* V2Sc4O9 (P-3c1), (01-11)-oriented surface: r²SCAN (remark: may be polar) surface energy γ 1.56 J/m2